Simulation summary

DyGaO3 (space group R3m) | r2SCAN (remark: 4f levels left out) | calculated band gap: 3.47 eV
SnBi3Ba4O12 (space group R-3) | r²SCAN+rVV10 | calculated band gap: 0.00 eV
K8Bi3Ta5O24 (space group R3) | HSE06 | calculated band gap: 3.23 eV
MgPtO3 (space group R3c) | HSE06 | calculated band gap: 2.82 eV
CsTaB2O6 (space group Pmn21) | HSE06 | calculated band gap: 4.97 eV
Sm3Si6N11 (space group P4bm) | an optimally tuned hybrid (remark: 4f levels left out) | calculated band gap: 4.72 eV
CaNi2Si2 (space group I4/mmm) | r2SCAN | calculated band gap: 0.00 eV
Ge2N3H (space group P6_3/m) | HSE06 | calculated band gap: 3.40 eV
Hf2CeSrO7 (space group Imma) | r2SCAN | calculated band gap: 1.36 eV
VTaO5 (space group Pnma) | HSE06 | calculated band gap: 3.54 eV
AlB2-type YB2 | r2SCAN | calculated band gap: 0.00 eV; vs experiment: band gap 0 eV (metallic, no gap)
Ge7Si5 (space group P31m) | HSE06 | calculated band gap: 0.80 eV
CsLiGa2Se2Cl4 (space group P1) | HSE06 | calculated band gap: 4.17 eV
Ta2O3Cl3 (space group Amm2) | HSE06 | calculated band gap: 1.89 eV
cubic perovskite SrSiO3 | HSE06 | calculated band gap: 4.85 eV
In4SbP3 (space group P-4m2) | HSE06 | calculated band gap: 0.71 eV